Calculated properties

crystal & space group & method & reflectance (450 nm) [%] & reflectance (550 nm) [%] & reflectance (633 nm) [%] & reflectance (650 nm) [%] \\
\hline
La2Cu3GaSn4 intermetallic & P-4m2 & r2SCAN & 57 & 57 & 58 & 58 \\
SrCuGa intermetallic & P213 & r2SCAN & 57 & 60 & 59 & 60 \\